At the DFT-r2SCAN level, Ta<sub>2</sub>VSiC (Cmcm, no. 63) shows a formation enthalpy of -0.66 eV/atom.

At the DFT-PBE level, Li<sub>2</sub>BC<sub>5</sub> (P2/m, no. 10) shows a formation enthalpy of -0.13 eV/atom.

At the DFT-r2SCAN level, LiCa2Mg (P4/mmm) shows a formation enthalpy of -0.04 eV/atom.

At the DFT-r2SCAN level, K<sub>2</sub>AgAuO<sub>4</sub> (Immm, no. 71) shows a formation enthalpy of -0.83 eV/atom.

At the DFT-r2SCAN level, PbSnSe2 (R-3m) shows a formation enthalpy of -0.54 eV/atom.

According to r2SCAN+D4, Lu2Ge2As2Se3 (P-3m1) has a formation enthalpy of -1.11 eV/atom.

At the DFT-r2SCAN level, Na<sub>3</sub>Cu<sub>2</sub>(PO<sub>4</sub>)<sub>3</sub> (C2/c, no. 15) shows a formation enthalpy of -1.92 eV/atom.

At the DFT-r2SCAN level, ScWC<sub>2</sub> (P6<sub>3</sub>/mmc, no. 194) shows a formation enthalpy of -0.46 eV/atom.